{"compound": "monoclinic ordered Ga0.25Al0.75As", "space_group": "Cm", "method": "r2SCAN", "computed band gap [eV]": 1.55, "expt.": "Ga0.25Al0.75As (alloy, F-43m): band gap = 2.0 eV (300 K, indirect, Schottky barrier photoresponse)"}
{"compound": "Cd3Hg3S3TeSe2", "space_group": "P31m", "method": "HSEsol", "computed band gap [eV]": 0.49}
{"compound": "La4TeS3O4", "space_group": "Cm", "method": "PBE", "computed band gap [eV]": 0.78}
{"compound": "rutile HfO2(001)", "system": "8.0-Å-thick slab", "method": "PBE0@PBE", "computed band gap [eV]": 5.52, "expt.": "bulk HfO2 (phase not stated): band gap = 5.8 eV (approximate)"}